formula, symmetry, theory, result
HfTiFe2Rh2Al2, P-4m2, r²SCAN, average QTAIM charge of Hf 1.56 e; average QTAIM charge of Ti 1.46 e; average QTAIM charge of Fe -0.94 e; average QTAIM charge of Rh -2.26 e; average QTAIM charge of Al 1.70 e
La2Au6In, P-3m1, r²SCAN, absorption cross section per unit volume of a small sphere in water from 400 to 700 nm 26 μm²/μm³; absorption cross section per unit volume of a small sphere in water from 700 to 1350 nm 5.2 μm²/μm³
TiV2W, Fm-3m, r²SCAN, absolute value of the spin moment μS at the Ti site (SOC included) 0.66 Bohr magnetons; absolute value of the spin moment μS at the V site (SOC included) 1.05 Bohr magnetons; absolute value of the spin moment μS at the W site (SOC included) 0.43 Bohr magnetons; net spin magnetic moment including spin–orbit interaction 2.77 μB per formula unit
Sc2Ga8Al, P4/mmm, r²SCAN, unscreened free-carrier plasma energy ħω_p 5.68 eV; unscreened plasma energy (minimum over polarisation directions) 5.11 eV; lowest plasmon excitation energy 14.45 eV; plasmonic FOM (−Re ε/Im ε) at 633 nm 0.44; solar absorptivity of the opaque material 27 %; daylight transmission at 10 nm thickness 11 %
Sb2(SO4)3, P21/c, r²SCAN, electron effective mass m* 2.10 mₑ
BePuO4(OH), C2/c, r²SCAN, electron effective mass for density of states calculations 8.5 mₑ; conduction band effective density of states Nc at 300 K 6.2e+20 cm⁻³; ΔE to next CB (same spin) 0.02 eV; effective hole mass 3.4 mₑ; hole density-of-states effective mass 5.9 mₑ; effective valence band density of states (300 K) 3.6e+20 cm⁻³
AgAsF6, P-31c, HSE, calculated minimum direct band gap 4.46 eV; calculated band gap with SOC 4.36 eV
Y2Au2Sn3, Cmcm, r²SCAN, Y 4d PDOS at EF (states/eV/Y atom) 0.41; Au 5d PDOS at EF (states/eV/Au atom) 0.053; Sn 5s PDOS at EF (states/eV/Sn atom) 0.040; Sn 5p PDOS at EF (states/eV/Sn atom) 0.25
double perovskite Sr2CuTeO6, -, r²SCAN shifted to the HSE06 gap, optical absorption edge at 1 μm⁻¹ (direct transitions only) 3.68 eV; calculated absorption onset energy minus bandgap 0.15 eV; optical absorption edge at 10 μm⁻¹ (direct transitions only) 3.77 eV; direct contribution to the absorption coefficient at 589 nm 0.00 per μm; ideal PCE at 0.5 μm absorber thickness (direct transitions only) 0.6 %
AlB2-type GdB2, -, r²SCAN, absorption cross section per unit volume of a small sphere in water from 400 to 700 nm 14 μm²/μm³; absorption cross section per unit volume of a small sphere in water from 700 to 1350 nm 12 μm²/μm³
Ce2H4S, R-3m, r²SCAN, electron effective mass m* 5.10 mₑ
K2Li2SrF7, C2/m, r²SCAN, distance to the convex hull 39 meV per atom; crystal binding energy relative to isolated atoms 4.15 eV per atom; mass per unit volume 3.30 g cm⁻³
NbVCu2Si4, P4mm, r²SCAN, color coordinate L* 79; color coordinate a* -1; CIE b* 5; C*ab 5
V12RhGe3, Pmmm, r²SCAN, worst-axis ρ0λ 20.0 ×10⁻¹⁶ Ω m²
L12 Pt3Cu, Pm-3m, r²SCAN, unscreened free-carrier plasma energy ħω_p 6.62 eV; lowest plasmon excitation energy 21.65 eV; plasmonic FOM (−Re ε/Im ε) at 633 nm 0.78; solar absorptivity of the opaque material 22 %; daylight transmission at 10 nm thickness 18 %; interband ε2 averaged over 800–2500 nm 62
Fr2NpS4, I4/mmm, r²SCAN+rVV10, electron effective mass m* 4.40 mₑ